DFT results

At the HSE06 level, monoclinic Cu2 O11 Ta4 in #15 shows a calculated band gap of 2.71 eV.